First-principles data

- Cu4MnSe4 in I-42m: r2SCAN theoretical band gap 0.00 eV
- CaSr7P4 in R3m, #160: r2SCAN lowest optical phonon at the zone centre (negative if imaginary) 67.02 cm⁻¹